DFT results

gaseous InCl3(OMe2)⁻, doublet, anion of: trichloro(dimethyl ether)indium / ωB97X-D3(BJ) / shortest In-Cl distance (center to ligand): 2.491 Å / longest In-Cl distance (center to ligand): 2.516 Å / In-O distance: 2.545 Å / smallest Cl-In-Cl angle: 116 degrees / largest Cl-In-Cl angle: 118 degrees / smallest Cl-In-O angle: 78 degrees
gaseous [InCl2I]2 / PBE0-D3(BJ) / shortest In-Cl distance (centre to ligand): 2.304 Å / longest In-Cl distance (centre to ligand): 2.513 Å / In-I distance (centre to ligand): 2.620 Å / intrinsic atomic orbital charge on the central In: 0.78 e / Bader charge on the central In: 1.49 e / distance between the two central atoms: 3.621 Å
gaseous InCl3(NHMe2)⁺, doublet, in loosely held pieces, cation of: trichloro(dimethylamine)indium / ωB97X-D3(BJ) / shortest In-Cl distance: 2.246 Å / In-N distance: 4.148 Å
gaseous InCl3⁺, doublet, cation of: indium trichloride / ωB97X-D3(BJ) / shortest In-Cl distance (center to ligand): 2.211 Å / longest In-Cl distance (center to ligand): 2.354 Å / smallest Cl-In-Cl angle: 70 degrees / largest Cl-In-Cl angle: 145 degrees
gaseous InCl3(py)⁺, doublet, cation of: trichloro(pyridine)indium / ωB97X-D3(BJ) / shortest In-Cl distance (center to ligand): 2.256 Å / longest In-Cl distance (center to ligand): 2.411 Å / In-N distance: 2.147 Å / smallest Cl-In-Cl angle: 67 degrees / largest Cl-In-Cl angle: 130 degrees / smallest Cl-In-N angle: 105 degrees
gaseous InCl2(AsH3)⁻, singlet, anion of: (arsine)dichloroindium / ωB97X-D3(BJ) / shortest In-Cl distance (center to ligand): 2.559 Å / longest In-Cl distance (center to ligand): 2.578 Å / In-As distance: 3.362 Å / smallest As-In-Cl angle: 67 degrees / largest As-In-Cl angle: 74 degrees / Cl-In-Cl angle: 97 degrees
gaseous InCl2(dmae)⁺, doublet, rearranged, cation of: dichloro(2-dimethylaminoethoxo)indium / ωB97X-D3(BJ) / shortest In-Cl distance: 2.258 Å / In-O distance: 2.004 Å / In-N distance: 4.826 Å
gaseous InCl3(PH3)⁻, doublet, in loosely held pieces, anion of: trichloro(phosphine)indium / ωB97X-D3(BJ) / shortest In-Cl distance: 2.425 Å / In-P distance: 4.327 Å
gaseous InCl3(AsH3)⁻, doublet, in loosely held pieces, anion of: (arsine)trichloroindium / ωB97X-D3(BJ) / shortest In-Cl distance: 2.432 Å / In-As distance: 3.697 Å
gaseous [InCl2Br]2 / PBE0-D3(BJ) / shortest In-Cl distance (centre to ligand): 2.298 Å / longest In-Cl distance (centre to ligand): 2.507 Å / In-Br distance (centre to ligand): 2.428 Å / intrinsic atomic orbital charge on the central In: 0.89 e / Bader charge on the central In: 1.59 e / distance between the two central atoms: 3.607 Å